FeCoPtNi intermetallic (Pmmm), +2% [010] uniaxial strain
functional: PBEsol
longest center-to-vertex distance in the Co coordination polyhedron: 2.596 Å
mean ε_trans: -0.731 %